Simulation summary

Formula & Space group & System & Functional & Remark & Base-10 logarithm of the number of vacancies per host atom needed to bind half of the sulfur atoms at 100 °C & Base-10 logarithm of the number of vacancies per host atom needed to bind half of the sulfur atoms at 400 °C & Base-10 logarithm of the number of vacancies per host atom needed to bind half of the sulfur atoms at 800 °C \\
\hline
titanium trialuminide & I4/mmm, No. 139 & S at a vacancy trap on the Al sublattice, minimum-energy site among the crystallographically distinct Al positions & PBEsol on rescaled r²SCAN geometries & not checked against measurements & -62.4 & -35.0 & -22.2 \\
rhodium aluminide & Pm$\bar{3}$m, No. 221 & S at a vacancy trap on the Rh sublattice & r²SCAN+rVV10 on rescaled r²SCAN geometries & not checked against measurements; the small cell strains the interstitial, raising its energy & -52.3 & -29.5 & -18.9 \\